First-principles data

| crystal | symmetry | system | method | result |
|---|---|---|---|---|
| rhombohedral MoNa<sub>2</sub>O<sub>6</sub>Ti | R3, #146 | under biaxial strain of -3% in the (0001) plane | PET-OMAD-S (machine-learned potential) | strain energy E<sub>s</sub> 16.94 meV/atom; mean in-plane normal stress in the tension-positive convention -8.458 GPa |
| rhombohedral CdO<sub>3</sub>Zr | R3c, #161 | +1.5% uniaxial strain parallel to [1-100] | optB88-vdW | calculated VBM–CBM gap 2.6 eV |
| cubic Al<sub>4</sub>As<sub>3</sub>P | P-43m, #215 | +1% uniaxial strain parallel to [001] | PBEsol | calculated VBM–CBM gap 1.2 eV |
| monoclinic HfO<sub>4</sub>V | Pc, #7 | under biaxial strain of -0.75% in the (010) plane | PBEsol | calculated VBM–CBM gap 0.0 eV |